Computed values

formula, symmetry, functional, calculated band gap [eV]
C3H7O2N, P-1, DFT-HSE06, 7.51
tetragonal CPtRuY2, P4/mmm, DFT-r2SCAN, 0.00
orthorhombic IOV, Pmmn, DFT-HSE06, 1.70
rhombohedral GaMg12Pd6, R-3, DFT-r2SCAN, 0.00
monoclinic Al9Cu3Y2, C2/c, DFT-r2SCAN, 0.00
ScZrIn2, Pmmm, DFT-r2SCAN, 0.00
monoclinic Eu2GeO8Os, C2, DFT-r2SCAN, 0.00
KCeCdBr6, P-31c, DFT-HSE06, 4.25